{"formula": "Mg-Ti-Pd compound MgTi3Pd12", "sg": "P4/mmm", "xc": "DFT-r2SCAN", "shear modulus [GPa]": 76.0, "Young's modulus [GPa]": 200, "Poisson ratio": 0.31, "density [g/cm³]": 10.1, "hydrostatic bulk modulus [GPa]": 177, "universal anisotropy index": 0.85}
{"formula": "titanium palladium silicide Ti3Pd2Si3", "sg": "Cmcm", "xc": "DFT-r2SCAN", "shear modulus [GPa]": 75.9, "Young's modulus [GPa]": 198, "Poisson ratio": 0.30, "density [g/cm³]": 6.10, "hydrostatic bulk modulus [GPa]": 167, "universal anisotropy index": 0.89}
{"formula": "potassium titanium fluoride K2TiF6", "sg": "P-3m1", "measured": "density = 3.012 g/cm³ (relative density)", "xc": "DFT-r2SCAN", "shear modulus [GPa]": 17.0, "Young's modulus [GPa]": 43.7, "Poisson ratio": 0.29, "density [g/cm³]": 3.08, "hydrostatic bulk modulus [GPa]": 33.7, "universal anisotropy index": 0.43}
{"formula": "La6Ir3Sn", "sg": "P21/m", "xc": "DFT-r2SCAN", "shear modulus [GPa]": 17.9, "Young's modulus [GPa]": 48.7, "Poisson ratio": 0.36, "density [g/cm³]": 8.31, "hydrostatic bulk modulus [GPa]": 56.8, "universal anisotropy index": 0.48}
{"formula": "Sb5Sc6Te", "sg": "C2/m", "xc": "r2SCAN+rVV10", "shear modulus [GPa]": 44.2, "Young's modulus [GPa]": 110, "Poisson ratio": 0.25, "density [g/cm³]": 5.54, "hydrostatic bulk modulus [GPa]": 72.5, "universal anisotropy index": 0.90}
{"formula": "barium hafnium fluoride BaHf2F10", "sg": "C2/c", "xc": "DFT-r2SCAN", "shear modulus [GPa]": 17.4, "Young's modulus [GPa]": 45.7, "Poisson ratio": 0.32, "density [g/cm³]": 5.75, "hydrostatic bulk modulus [GPa]": 40.2, "universal anisotropy index": 3.1}
{"formula": "Pd5ZnSi", "sg": "P4/mmm", "xc": "DFT-r2SCAN", "shear modulus [GPa]": 53.9, "Young's modulus [GPa]": 146, "Poisson ratio": 0.36, "density [g/cm³]": 9.98, "hydrostatic bulk modulus [GPa]": 171, "universal anisotropy index": 0.40}
{"formula": "NiSbAs", "sg": "Pmn21", "xc": "DFT-r2SCAN", "shear modulus [GPa]": 54.0, "Young's modulus [GPa]": 139, "Poisson ratio": 0.29, "density [g/cm³]": 7.60, "hydrostatic bulk modulus [GPa]": 108, "universal anisotropy index": 1.1}
{"formula": "silver tantalum tungsten oxide AgTaWO6", "sg": "R3", "xc": "DFT-r2SCAN", "shear modulus [GPa]": 26.6, "Young's modulus [GPa]": 75.2, "Poisson ratio": 0.41, "density [g/cm³]": 8.14, "hydrostatic bulk modulus [GPa]": 140, "universal anisotropy index": 10}
{"formula": "Zr-Ru-Pd compound Zr4Ru3Pd", "sg": "Pmmm", "xc": "DFT-r2SCAN", "shear modulus [GPa]": 48.7, "Young's modulus [GPa]": 134, "Poisson ratio": 0.38, "density [g/cm³]": 9.13, "hydrostatic bulk modulus [GPa]": 179, "universal anisotropy index": 2.1}
{"formula": "rubidium potassium arsenide RbK5As2", "sg": "P3m1", "xc": "r2SCAN+rVV10", "shear modulus [GPa]": 7.6, "Young's modulus [GPa]": 19.6, "Poisson ratio": 0.28, "density [g/cm³]": 2.40, "hydrostatic bulk modulus [GPa]": 15.2, "universal anisotropy index": 0.70}
{"formula": "Zr3Au2Ga4", "sg": "C2/m", "xc": "DFT-r2SCAN", "shear modulus [GPa]": 54.1, "Young's modulus [GPa]": 142, "Poisson ratio": 0.31, "density [g/cm³]": 9.67, "hydrostatic bulk modulus [GPa]": 118, "universal anisotropy index": 2.1}